First-principles data

HfZrCN (space group P4/mmm), Ti substituting for Hf, 1 in 8 by PBE => lattice constant a 3.263 Å, lattice constant c 4.599 Å, mean distance from the doped site to its 6 nearest neighbours 2.301 Å, change in volume per atom -0.820 %
orthorhombic zirconium diarsenide (space group Pnma, orthorhombic), neutral Zr vacancy (V_Zr), 24-atom cell, Zr-rich growth conditions by r2SCAN => formation energy 4.53 eV